Simulation summary

| Formula | Symmetry | Case | Theory | Remark | Result |
|---|---|---|---|---|---|
| clean W(110) | - | dichlorobis(cyclopentadienyl)hafnium adsorbed, 10 Pa gas pressure, 1.13 nm² cell | transition-state theory on r²SCAN+rVV10 | the adsorbed molecule has a nearly broken bond | log10 of the equilibrium fractional coverage by the intact molecule at 250 °C, ignoring reactions 0.0 |
| perovskite modification of SmScO3 | - | relaxed to zero stress, Pnma symmetry, referred to the pseudocubic cell with a ≤ b ≤ c | PBEsol on r²SCAN+rVV10 geometries | not checked against measurements | a-axis Born effective charge averaged over the Sm atoms 3.59 e; average Z*_bb(Sm) 4.09 e; mean samarium Born dynamical charge along c 4.09 e; a-axis Born effective charge averaged over the Sc atoms 3.97 e; average Z*_bb(Sc) 4.07 e; mean scandium Born dynamical charge along c 4.07 e |
| C | Fd-3m | substitutional vanadium dopant, q = +1, V displaced from the lattice site after relaxation | r²SCAN | - | off-centre shift of vanadium relative to the lattice site 0.53 Å |
| the Σ3 (112)[1-10] symmetric tilt grain boundary (coherent twin) in bcc Nb | - | - | LAK + Landauer transport | the same calculation in r2SCAN missed its lab check | Sharvin-corrected specific resistance 0.358 fΩ m²; mean reflection coefficient for electrons 40.0 %; area-normalized Landauer conductance 1.116 ×10¹⁵ S/m² |
| gaseous Cu(OH)2 | - | name: dihydroxocopper | binary-encounter-Bethe (BEB) theory on Hartree-Fock orbitals with an ωB97M-V threshold | not checked against measurements; its ionization threshold is unsure; Hartree-Fock's electronic state may differ from DFT's | Maxwellian-averaged ionization rate coefficient at an electron temperature of 2 eV 8e-17 m³/s; Maxwellian-averaged ionization rate coefficient at an electron temperature of 3 eV 7.8e-16 m³/s; Maxwellian-averaged ionization rate coefficient at an electron temperature of 5 eV 6e-15 m³/s; Maxwellian-averaged ionization rate coefficient at an electron temperature of 10 eV 3.5e-14 m³/s |
| amorphous gallium zinc oxide with an atomic Ga:Zn ratio of 5:1 | - | Ga atom (neighbours O at 1.82, 1.90 and 1.93 Å; H at 2.03 Å; nearest metal Ga at 2.87 Å; 1.67 Å from the defect) at an O vacancy holding one H (charge 0; as H on metal; the missing O was bonded to 3 Ga; nearest metals Ga at 1.3 Å, Ga at 1.7 Å, Ga at 2.8 Å, Ga at 3.3 Å and Ga at 3.5 Å) | HSE06 on r²SCAN geometries | not checked against measurements; a learned potential made the glass; this method's Ga and In couplings were 30 to 70% too small in two measured radicals; the isotropic part lacks core polarization; this form is never the stable one in HSE06 | Ga-69 isotropic HFCC 612 MHz; smallest-magnitude principal value of the ⁶⁹Ga hyperfine tensor 577 MHz; intermediate-magnitude principal value of the ⁶⁹Ga hyperfine tensor 582 MHz; gallium-69 principal hyperfine parameter A of largest magnitude 678 MHz |
| 4H-SiC | P6_3mc | Si antisite on the C site paired with a C vacancy (Si_C–V_C), 4H polytype, charge +1, spin 1/2, on the quasi-cubic site of C and the quasi-cubic site of C, about C1 symmetry, nucleus: Si with 4 Si at 2.16 to 2.21 Å, part of the defect, 3.5 Å from the atom with the most spin | r²SCAN on HSE06 geometries | - | atomic spin population (Voronoi partitioning) 0.022 electrons |
| non-crystalline SiC hydrogenated to 42 at.% H (cell formula Si40C44H60) | - | reaction Si-CH3 + H2O → Si-OH + CH4 of one molecule with one Si-CH3 bond, one representative site: d(Si–C) = 1.89 Å, attacked Si neighbors 4 C, leaving C neighbors 3 H + 1 Si, ∠Si–C–X = 104°, 109°, 122° from this bond | PBE0-D3(BJ) on r²SCAN+rVV10 geometries | the glass is a bond-switching model | computed E_g(Γ) before the molecule arrives 4.32 eV; computed Γ-point electronic gap of the cell in the initial state (molecule in place, not yet reacted) 4.32 eV; computed supercell bandgap at the Γ point in the transition state 4.30 eV; computed cell bandgap at the Γ point after the reaction 4.32 eV |
| TiN | Fm-3m | Pt on N's site | r²SCAN | - | QTAIM atomic charge q(Pt) -1.28 e; atomic magnetic moment of platinum 0.0 μ_B; relaxation volume ΔV_rel 16.3 Å3; shortest Pt-Ti interatomic distance 2.36 Å; shortest Pt-N interatomic distance 3.02 Å |
| Si–Si scission by HF2⁻(aq) at Si(OH)-Si in the Si(100) cluster model (dimer backbond, H-terminated Si9 cage) | - | with 3 extra explicit water molecules and 1 M etchant, via an associative route | ωB97M-V/SMD//B3LYP-D4 | this method missed its lab check | E_elec(PC) rel. to isolated reactants -133.6 kJ mol⁻¹ |
| gas-phase reaction e + Rh(O2CH)3 → Rh(O2CH)2 + O2CH⁺ + 2e with rearrangement of the cation | - | - | PBE0-D3(BJ)//ωB97X-D3(BJ) | not checked against measurements | thermochemical onset at 0 K 10.49 eV |
| the reaction AlHCl2* → AlCl2* + H* on Ir(111) | - | - | RPBE//rev-vdW-DF2 | this method puts whole depositions too far uphill; a bond is so stretched that an adsorbate may be little more than its pieces | reaction energy at infinite separation of the adsorbed species 0.09 eV |
| Si(110) with adsorbed H covering the rest of the surface | - | band of the Si-H stretch of SiH bonded to three Si (one mode per cell) at the reacting site after the step Si2H6(g) → Si2H5* + H* (at two bonded surface atoms (bare Si and bare Si)), computational cell 1.3 nm² in area | rev-vdW-DF2 | not checked against measurements; the product may have lower forms | infrared band strength per cell for out-of-plane polarisation 4.4 km/mol |
| trivalent silicon defect bonded to three Si atoms near the interface of HfO2/SiO2 on Si(001) | - | 0.4 Å into the Si from interface 1, the upper (001) face of Si against SiO2, total charge 0, reaction: Si-H → bare Si + H in a nearby bond | HISS + transition-state theory with a kT/h prefactor | one path at one site in one model; the products have a lower arrangement; the same calculation in HSE06 missed its lab check | log10 k_r (s⁻¹, ZPE-corrected, T = 125 °C) 3.5; log10 k_r (s⁻¹, ZPE-corrected, T = 400 °C) 7.6 |
| sublimation Al2(C6H9F3NO)2(Me)4(s) → Al2(C6H9F3NO)2(Me)4(g) (C6H9F3NO has SMILES CC(C)(C)N=C([O-])C(F)(F)F) | - | molecular solid, space group P21/c, 2 f.u. per primitive cell, ordered approximation to the disordered crystal | rev-vdW-DF2 | this method missed its lab check on differences between like compounds; this functional's sublimation energies depend on the pseudopotentials | electronic energy change on sublimation (no vibrational terms) 127.7 kJ mol⁻¹; subl. enthalpy (298 K, ΔE_static − 2RT approximation) 122.7 kJ mol⁻¹; ΔE (crystal → unrelaxed gas-phase molecules) 135.5 kJ mol⁻¹; single-molecule energy change on optimisation in vacuo from the solid-state geometry -7.8 kJ mol⁻¹ |
| wet-etch step in which aqueous HF2⁻ cleaves the Ge-H bond of the Ge cluster model Ge(GeH3)2F-H | - | with 3 extra explicit water molecules and 1 M etchant, via an associative route | PBE0-D3(BJ)/SMD//B3LYP-D4 | this method missed its lab check; the change with temperature is unreliable; ωB97M-V's barriers for Ge and SiGe are far above those from measured etch rates | log10 k (Eyring, per bond, k in s⁻¹, 80 °C, 1 M etchant) -6.1 |
| m-HfO2 | - | vanadium-on-Hf substitution, M_tot = 1 μ_B at q = 0, M_tot = 2 μ_B at q = -1 | r²SCAN + one-dimensional multiphonon theory with HSE06 coupling | the host also self-traps holes; from an extrapolated curve; other routes probably dominate; such values missed their lab check badly, and real capture can be far faster | σ_p (direct multiphonon, 300 K, q = -1) 3e-17 cm² |
| gas-phase reaction Hf(NMe2)3(OCH2CF3) → Hf(NMe2)3 + OCH2CF3 | - | - | r²SCAN-D4//PBE0-D3(BJ) | not checked against measurements | bond dissociation energy at 298 K (as an enthalpy) 497.8 kJ mol⁻¹ |
| GaN | P63mc | Zr on Ga's site at the I1 stacking fault on (0001), charge +1 | PBEsol on r²SCAN geometries | not checked against measurements | dopant segregation energy at the site closest to the fault plane, taken from the side of the polar fault with the lower dopant energy, negative values meaning segregation is favored 0.040 eV; minimum segregation energy over sites near the planar fault, for the side of the polar fault on which the defect has the lower energy, negative if bound to the fault 0.009 eV |
| amorphous indium gallium oxide with an atomic In:Ga ratio of 1:5 | - | O atom (neighbours Ga at 1.89 Å (which has 3 O), Ga at 2.03 Å (5 O), In at 2.29 Å (6 O); 2.49 Å from the defect) at an O vacancy (charge +1; the missing O was bonded to 3 Ga; nearest metals Ga at 1.6 Å, Ga at 1.8 Å, Ga at 2.1 Å, Ga at 3.2 Å and Ga at 3.9 Å) | r²SCAN | a learned potential made the glass; this form is never the stable one in HSE06 | integrated s spin density within the atom's PAW sphere 0.006 electrons; atomic p spin population (PAW sphere) 0.074 electrons |
| HfZrO4 | P-1 | Cu on Zr's site, an ordered alloy, in the growth that favours it most, with chemical potentials relative to the elements of -0.47 eV for Cu and -9.04 eV for Zr | r²SCAN with HSE06 band edges | not checked against measurements | E_form at the VBM (q = +3) 1.94 eV; E_form at the VBM (q = +2) 2.28 eV; E_form at the VBM (q = +1) 2.93 eV; E_form at the VBM (q = 0) 3.79 eV; E_form at the VBM (q = -1) 4.57 eV; E_form at the VBM (q = -2) 6.46 eV |
| monoclinic Nb6C5 | C2/m | - | rev-vdW-DF2 | not checked against measurements | ΔH_f -0.68 eV atom⁻¹ |
| Zr substituting for Al at the 180° domain wall on (10-10) in wurtzite AlN | - | IDB* zigzag wall, q = +1, 185 Å² of wall per defect, wall kept planar as it moves | HSE06 on r²SCAN+rVV10 geometries | not checked against measurements; uncorrected for its images' field, which can attract the wall | activation energy of the single wall step that crosses the defect, taken in the easier direction 5.384 eV; energy barrier for the domain wall to step through the defect in the harder direction 5.409 eV; overall energy barrier for the domain wall to pass the defect, easier direction 5.995 eV; E_a for domain-wall motion past the defect (overall, hard direction) 5.996 eV |
| clean Cu(111) | - | reaction benzaldehyde → C7H5O* + H* (by C-H scission), 0.88 nm² of surface per supercell | r²SCAN+rVV10 | - | Bader charge on the reacting Cu atom in the transition state 0.12 e; Bader charge on the reacting C atom in the transition state 0.91 e; Bader charge on the reacting H atom in the transition state -0.15 e |
| magnesium-doped HfO2 in the polar Pca2_1 phase, Mg on 3.12% of cation sites with compensating V_O on 1.56% of O sites | - | (111) film, biaxial strain ε = -2%, one quasi-random cation arrangement in a Hf31MgO63 cell | r²SCAN | not checked against measurements | average clamped static dielectric constant 20.4; through-thickness static dielectric constant at fixed strain 22.1; average high-frequency dielectric constant ε_∞ 4.65; long-axis (a) static dielectric constant, strain-clamped 18.1; static dielectric constant along b at fixed strain 21.5; ε_33^S (static, polar axis c) 21.6 |
| isolated Y⁰–Hf⁰ atom pair | - | b = 0 trajectory on the lowest electronic state found, as a function of relative translational energy | scalar-relativistic MP2 | not checked against measurements; lacks spin-orbit coupling, which matters here; far from CCSD(T), as second order isn't enough | turning-point distance for a collision energy of 10 eV 1.664 Å |
| amorphous 4:2:3 indium-gallium-zinc oxide | - | O atom (of a hydroxyl; neighbours Zn at 2.00 Å (which has 4 O), In at 2.13 Å (6 O), In at 2.22 Å (6 O); H at 1.026 Å; 1.03 Å from the defect) at interstitial H (charge +1; as a hydroxyl; nearest metals Zn at 2.2 Å, Zn at 2.6 Å, In at 2.6 Å, In at 2.7 Å and In at 2.8 Å) | HSE06 ΔSCF on r²SCAN geometries | a learned potential made the glass; without the cell's charged background, about 0.2 eV higher per unit of positive charge | ΔE_B(O 1s) with respect to the pristine-film O average 1.31 eV |
| C at the coherent interface of Rh(111) with Ru(0001) | - | substituting for Rh 2.2 Å from the interface plane, one solute atom per 0.75 nm², matched at 1:1 surface cells, rotated by 0°, Ru strained by -0.6% and -0.6% | r²SCAN | not checked against measurements; an idealized interface, with no sites tried inside the Ru; the solute relaxes over 1 Å off that site | E_seg vs. interstitial solute in bulk Rh (E_seg < 0: segregation favored) 1.30 eV |
| amorphous phase of InGaZnO4 (270 K/ps quench) | - | In atom (bonded to 5 O; 3.81 Å from the defect) at an O vacancy holding one H (charge +1; as H on metal; the missing O was bonded to 2 In, 1 Ga and 1 Zn; nearest metals Ga at 1.8 Å, In at 2.2 Å, In at 2.3 Å, Zn at 2.4 Å and In at 3.6 Å) | r²SCAN | not checked against measurements; a learned potential made the glass; without the cell's charged background, about 0.2 eV higher per unit of positive charge; with the core hole its sign may differ | initial-state contribution to the In 1s binding energy shift from the average over In atoms in the defect-free film 0.04 eV; initial-state In 1s core-level binding energy shift relative to the same atom in the defect-free structure 0.10 eV |
| SiCl3F on tetragonal MoSi2(112) with Si termination | - | - | detailed balance with unit sticking on r²SCAN+rVV10//rev-vdW-DF2 | the same calculation in rev-vdW-DF2 missed its lab check on binding energies | common logarithm of the desorption rate coefficient k_des in s⁻¹ at 200 °C 12.4; common logarithm of the desorption rate coefficient k_des in s⁻¹ at 300 °C 12.9; common logarithm of the desorption rate coefficient k_des in s⁻¹ at 400 °C 13.3 |
| Mo(110), with half a layer of O in threefold hollows (2×1) | - | N atom (in C9H17N2Zr; bonded to 2 C and Zr) of reacted ZrCp(NMe2)3 (split into C9H17N2Zr (on Mo and O) and C2H6N (on Mo)), coverage 0.89 per nm² | PBEsol ΔSCF on r²SCAN+rVV10 geometries | its lab check passed, but had no case like this; other products may be lower | N 1s binding energy (referenced to the Fermi level, calibrated to one measured line) 398.07 eV |
| O vacancy in the vicinity of the a-InGaZn4O7/a-Al2O3 interface | - | 2.2 Å into the amorphous InGaZn4O7 from interface 1, total charge +1, reaction: H in the O vacancy → the vacancy + H on a nearby anion | HISS | one path at one site in one model; not checked against measurements | E_TS − E_IS 1.88 eV; reverse reaction barrier 1.64 eV; reaction energy 0.23 eV |